Simulation summary

When a Mg dopant on a Sc site (Mg_Sc) in YScIn2N4 [#166] (1 in 4) is calculated with r2SCAN+SOC (remark: doubtful: it includes the strain energy of another functional's geometry), the energy of substitution is 3.73 eV.
We ran GGA-PBEsol on a Sn dopant on an Al site (Sn_Al) (next to 3 As and 1 Sb) in Al2AsSb [#160] (1 in 16) and found that its energy of substitution is 1.10 eV.
When a Cd dopant on a Zn site (Cd_Zn) in cubic Laves phase ZrZn2 (1 in 16) is calculated with GGA-PBEsol, the energy of substitution is 0.57 eV.
When an In dopant on a Ge site (In_Ge) in a sheet of GeGaSbTe4 (1 in 4) is calculated with GGA-PBEsol, the energy of substitution is -0.52 eV.
We ran GGA-PBE on an As dopant on a Se site (As_Se) in Pb3S2Se [#164] (1 in 4) (remark: doubtful: it includes the strain energy of another functional's geometry) and found that its energy of substitution is 1.78 eV.
When a P dopant on an O site (P_O) in TiO2 [#152] (1 in 18) is calculated with GGA-PBEsol (remark: doubtful: it includes the strain energy of another functional's geometry), the energy of substitution is 5.94 eV.
When a Zr dopant on a Ca site (Zr_Ca) in hexagonal Laves phase CaMg2 (1 in 12) is calculated with PET-MAD-S 1.6 (machine-learned potential), the energy of substitution is 1.19 eV.
When a Se dopant on an As site (Se_As) in rocksalt AlAs [#225] (1 in 27) is calculated with vdW-DF-cx (remark: doubtful: it includes the strain energy of another functional's geometry), the energy of substitution is -0.94 eV.